Simulation summary

PaCuBi₂S₆ (space group #146) by r2SCAN+rVV10 => m* of holes parallel to the (001) plane 1.9 m₀, m_h* along c 4.2 m₀
WTl₂OF₅ (space group #107) by r2SCAN+U+rVV10 => m* of holes parallel to the (001) plane 11 m₀
InMgCsCl₆ (space group #149) by r2SCAN+rVV10 => m* of holes parallel to the (001) plane 4.4 m₀
NaTl2InI4 (space group P2/m) by r2SCAN+rVV10 => hole effective mass along the b axis 0.25 m₀, hole mass 12° off the c-axis 0.30 m₀, m* of holes at 12° from the normal to (100) 0.36 m₀
Pr₆N₃S₄Cl (space group #62) by DFT (r2SCAN) => hole effective mass along the b axis 2.7 m₀, m_h* along c 23 m₀, hole effective mass along [100] 26 m₀
CaSbF5 (space group Cc) by DFT (r2SCAN) => m_h* along c 2.0 m₀
manganese silicon nitride (space group #33) by DFT (r2SCAN) => m_h* along c 0.56 m₀, hole effective mass along the b axis 2.5 m₀, hole effective mass along [100] 8.4 m₀
HgAg₆F₈ (space group #148) by DFT (r2SCAN) => m* of holes parallel to the (001) plane 8.2 m₀, m_h* along c 27 m₀
Ca₂MgV₂O₈·2H₂O (space group #2) by DFT (r2SCAN) => hole mass 13° off [101̄] 2.0 m₀, hole mass 12° off [11̄1] 5.3 m₀, hole effective mass m_h* at 14° from the b* axis 6.6 m₀
orthorhombic silver rhodanide by DFT (r2SCAN) => m_h* along c 1.3 m₀, hole effective mass along [100] 1.3 m₀, hole effective mass along the b axis 1.4 m₀
PaNdO₄ (space group #166) by DFT (r2SCAN) => m* of holes parallel to the (001) plane 2.2 m₀, m_h* along c 1.4 m₀
InCo₄BaO₇ (space group #1) by r2SCAN+U => effective mass of holes at 7° to the b-axis 3.0 m₀, m* of holes at 21° from the normal to (100) 4.8 m₀, m_h at 19° to the (001) plane normal 7.8 m₀
Np₂ZnCs₂S₆ (space group #12) by r2SCAN+rVV10 => hole effective mass along the b axis 16 m₀, m* of holes at 3° from the a-axis 28 m₀
Nb₂CsPS₁₀ (space group #7) by r2SCAN+rVV10 => effective hole mass m_h parallel to [101] 1.4 m₀, hole mass 6° off [101̄] 3.2 m₀, hole effective mass along the b axis 17 m₀
BaTi4O6 (space group Pmm2) by r2SCAN+U => m_h* along c 0.89 m₀, hole effective mass along the b axis 1.7 m₀, hole effective mass along [100] 2.5 m₀
SnAg₂BaTe₃Se (space group #1) by r2SCAN+rVV10 => hole mass 11° off [011] 0.26 m₀, m* of holes at 16° from the normal to (100) 0.62 m₀, hole mass 15° off [11̄1] 1.1 m₀